DFT results

strontium gallate in P2$_1$/c / HSE06 / calculated energy band gap 4.92 eV [experiment: SrGa2O4 (phase not stated): optical gap 4.7 eV (optical absorption)]
Mg$_2$ZrIr$_3$(11$\bar{2}$2) slab in P$\bar{3}$m1 / r2SCAN / surface energy σ 2.32 J/m²
ordered Zr$_{0.75}$Ti$_{0.25}$O$_2$ in I$\bar{4}$2m, Mg in an interstitial position (Mg$_\text{i}$) / r2SCAN, against HSE06's band edges / min(E$_T$ − E$_V$, E$_C$ − E$_T$) for the deepest defect level 1.11 eV
CsAgHfSe$_3$ in Cmcm / r2SCAN+rVV10 / mass density 6.62 g/cm^3 / energy above the convex hull of competing phases 48 meV per atom / cohesive energy 4.35 eV atom⁻¹
Cu$_2$GaAlTe$_4$ in C2 / r2SCAN+rVV10 / incompressibility 58 GPa
Sr$_8$Hf$_7$TiN$_{16}$ in C2/m / r2SCANh / ΔH$_f$ -1.56 eV atom⁻¹
Zr$_2$FeNiSb$_2$(01$\bar{1}$8) slab in R3m, without spin polarization / r2SCAN (remark: may be polar) / surface energy σ 1.80 J/m²
Mg$_6$FeO$_8$ in Fm$\bar{3}$m / HSE06 / calculated energy band gap 1.27 eV
Hf$_7$Sn$_8$GeO$_{32}$ in Fmmm / r2SCANh / calculated band gap with SOC 3.96 eV / mass density 8.00 g/cm^3 / energy above the convex hull of competing phases 41 meV per atom
Hf$_5$N$_4$(0001) slab in R$\bar{3}$m / r2SCAN / workfunction 4.57 eV
Y2C3 in I-43d / r2SCAN / cell volume per atom 14.0 Å³ per atom
Nb$_2$AuAl$_3$(21$\bar{3}$0) slab in P6$_3$/mmc / r2SCAN / workfunction 4.33 eV
Np2Ni3Si5 in Ibam / r2SCAN / ΔH$_f$ -0.72 eV atom⁻¹
ScCo3Zn9 in C2/m / r2SCAN / ΔH$_f$ -0.14 eV atom⁻¹
Sc3AsSe2 in Immm / r2SCAN+rVV10 / incompressibility 90 GPa
ordered W$_{0.6875}$Mo$_{0.3125}$ in Pm, B in an interstitial position (B$_\text{i}$) / r2SCAN / binding energy of a single interstitial B atom -1.96 eV / partial atomic volume of a single added B atom 9.2 Å3 / M$_{tot}$(host cell + one B atom) − M$_{tot}$(host cell) 0.00 μB